DFT results

Q: What does SOGGA give for the (010) Cd2Hg3S3Se2 surface (#44) (4.2-Å-thick slab)?
A: The calculated minimum vertical band gap is 1.395 eV.

Q: What does MS2 give for a sheet of LiSnBr3 (Cmc21) (2 layers)?
A: The ionization potential is 6.48 eV.

Task: estimate the DFT (r2SCAN) result for O substituting for N (5-fold site) in Ca7Mg2N6 (C2/m) (1 in 12).
Answer: calculated largest eigenvalue gap in the neighborhood of the Fermi level 0.962 eV and calculated HOMO-LUMO energy gap ΔE_HL 0.151 eV

Task: estimate the DFT (r2SCAN) result for the (11-20) CaPb2Te3 surface (#164) (11.3-Å-thick slab).
Answer: electron affinity (EA) 3.57 eV